intermetallic WRh₂ [Cmcm, No. 63] was studied in PBEsol, where its elastic shear modulus equals 156 GPa and its Young's modulus of elasticity equals 402 GPa. TlYSe₄ (thallium yttrium selenide) [I4/mcm, No. 140] was studied in r2SCAN+rVV10, where its elastic shear modulus equals 24 GPa and its Young's modulus of elasticity equals 61 GPa. AgInTeSe [I2₁2₁2₁, No. 24] was studied in r2SCAN+rVV10, where its elastic shear modulus equals 13 GPa and its Young's modulus of elasticity equals 35 GPa. Within r2SCAN+rVV10, ScGe₂SbTe₆ [R3, No. 146] is found to have an elastic shear modulus of 16 GPa and a Young's modulus of elasticity of 39 GPa. ZrNb2C3 [I4/mmm] was studied in r2SCAN, where its elastic shear modulus equals 201 GPa and its Young's modulus of elasticity equals 488 GPa. Within r2SCAN+rVV10, zinc-blende GeSi is found to have an elastic shear modulus of 64 GPa and a Young's modulus of elasticity of 154 GPa. Within r2SCAN+rVV10, YGe₂Si [Cmcm, No. 63] is found to have an elastic shear modulus of 63 GPa and a Young's modulus of elasticity of 152 GPa. Within r2SCAN+rVV10, HfZr₂Se₆ (hafnium zirconium selenide) [P-31m, No. 162] is found to have an elastic shear modulus of 24 GPa and a Young's modulus of elasticity of 59 GPa. CuSe₂ (copper selenide) [Pa-3, No. 205] was studied in r2SCAN, where its elastic shear modulus equals 29 GPa and its Young's modulus of elasticity equals 77 GPa. Within r2SCAN, intermetallic SrSn₄ [Cmcm, No. 63] is found to have an elastic shear modulus of 18 GPa and a Young's modulus of elasticity of 47 GPa. Within r2SCAN, BaMgMo₃O₈ (barium magnesium molybdenum oxide) [P6₃mc, No. 186] is found to have an elastic shear modulus of 47 GPa and a Young's modulus of elasticity of 121 GPa. SnNb₃O₈ (tin niobium oxide) [Pmmm, No. 47] was studied in r2SCAN, where its elastic shear modulus equals 99 GPa and its Young's modulus of elasticity equals 260 GPa. Within r2SCAN, tellurite (TeO₂) is found to have an elastic shear modulus of 26 GPa and a Young's modulus of elasticity of 64 GPa. Experimentally, TeO2 (P41212) has a Young's modulus of 45 GPa. Experimentally, TeO2 (amorphous) has a shear modulus of 20.6 GPa (298 K, ultrasonic). Within r2SCAN+rVV10, Zn₂AlPSe₂ [Cmc2₁, No. 36] is found to have an elastic shear modulus of 35 GPa and a Young's modulus of elasticity of 90 GPa. WSi₂ (tungsten silicide) [Cccm, No. 66] was studied in r2SCAN, where its elastic shear modulus equals 190 GPa and its Young's modulus of elasticity equals 450 GPa. Experimentally, WSi2 (I4/mmm) has a shear modulus of 204 GPa and a Young's modulus of 468 GPa. Lu₃BiMo₂O₁₂ (lutetium bismuth molybdenum oxide) [C2, No. 5] was studied in r2SCAN+U, where its elastic shear modulus equals 49 GPa and its Young's modulus of elasticity equals 128 GPa.